{"compound": "InGaZnO4 in the amorphous state", "system": "In atom (bonded to 5 O and 1 H; to 6 O without the defect; 2.23 Å from the defect) at an O vacancy holding one H (charge +1; as H on metal; the missing O was bonded to 1 In, 1 Ga and 1 Zn; nearest metals Ga at 2.0 Å, In at 2.3 Å, Zn at 2.5 Å, Ga at 2.8 Å and Ga at 3.2 Å)", "method": "r²SCAN", "remark": "such values missed their lab check, which had only other elements; a learned potential made the glass", "¹¹⁵In quadrupolar coupling constant C_Q [MHz]": -228, "electric-field-gradient (EFG) asymmetry η": 0.58}